Calculated properties

crystal & case & functional & remark & nuclear quadrupole coupling constant C_Q of ⁶⁷Zn [MHz] \\
\hline
InGaZnO4 (amorphous, quench rate = 3 K/ps) & Zn atom (bonded to 4 O; 3.89 Å from the defect) at an O vacancy (charge 0; the missing O was bonded to 1 In and 2 Ga; nearest metals Ga at 1.5 Å, Ga at 1.7 Å, In at 2.4 Å, In at 3.2 Å and Ga at 3.6 Å) & HSE06 on r2SCAN geometries & such values missed their lab check; a learned potential made the glass & 22.6 \\